formula & system & functional & remark & result \\
\hline
process ScCl$_{3}$(CO)(g) + e⁻ → ScCl$_{2}$(CO)(g) + Cl⁺(g) + 2e⁻ & - & CCSD(T)//ωB97X-D3(BJ) & not checked against measurements & minimum energy thermochemically required for the reaction at 0 K 17.99 eV \\
isolated slab with 5 metal-atom layers built from bulk non-polar Pbcn Hf$_{0.5}$Zr$_{0.5}$O$_{2}$ in the (111) orientation & indexed on a 4.9 × 5.7 × 5.2 Å cell, Hf and Zr in alternate planes, with 4 H2O taken up on each face per 48 Å² cell & r2SCAN+rVV10 & not checked against measurements; some molecules are loosely bound and turn easily; sensitive to the arrangement of H & ⟨d(OH–cation)⟩ for OH shared by 2 cations (higher-vacuum-level surface) 2.16 Å; ⟨q$_{Bader}$⟩ for OH coordinated by 2 cations on the higher-E$_{vac}$ surface -0.70 e; mean Bader charge of H2O bound to no cations (at the face with the higher vacuum level) -0.01 e; mean d(cation–H$_{2}$O) for H$_{2}$O bonded to 1 cation on the face with higher E$_{vac}$ 2.31 Å; atoms-in-molecules (AIM) charge averaged over H$_{2}$O species bonded to 1 cation on the face with the higher-lying vacuum level 0.01 e \\